DFT results

crystal & case & functional & remark & result \\
\hline
t-phase HfO$_2$ (space group P42/nmc) & in-plane lattice fixed to the polar phase's (011) plane at -3% biaxial strain, most stable orientation of this phase & r2SCAN+rVV10 & the tetragonal cell is distorted, and is tetragonal only on average & volume per cation site 34.49 Å3; mean of the two in-plane normal stresses (positive in tension) 0.7 GPa \\
Gd-doped polar orthorhombic Hf$_{0.5}$Zr$_{0.5}$O$_2$ (Pca2₁) with Gd on 12.5% of cation sites and charge-compensating vacancies on 3.12% of O sites & (001) growth plane, -2% biaxial strain, disorder represented by a single quasi-random Hf$_{14}$Zr$_{14}$Gd$_4$O$_{62}$ supercell & r2SCAN+rVV10 & - & Gd effective coordination number 6.8; d$_{mean}$(Gd), bond length 2.304 Å; Hf effective coordination number 6.5; d$_{mean}$(Hf), bond length 2.108 Å; Zr effective coordination number 6.6; d$_{mean}$(Zr), bond length 2.130 Å \\